Computed values

When Cd2MgSSe2 [Cmc21, orthorhombic] is calculated with AM05, the calculated band gap is 1.49 eV.

We ran MACE-MPA-0 (machine-learned potential) on Cu4S3Se [P-4m2, tetragonal] and found that its lowest Γ-point phonon frequency excluding acoustic modes (imaginary reported as negative) is 68.80 cm-1.

We ran DFT-LDA on C11H17NS3 [P1, triclinic] (remark: doubtful: it includes the strain energy of another functional's geometry) and found that its E_form is -0.19 eV atom⁻¹.

We ran DFT-LDA on TaW5Mo4 [P4/mmm] (-1.5% biaxial strain in the (001) plane) (remark: doubtful) and found that its DOS within ~0.2 eV of EF is 0.571 states/eV per atom.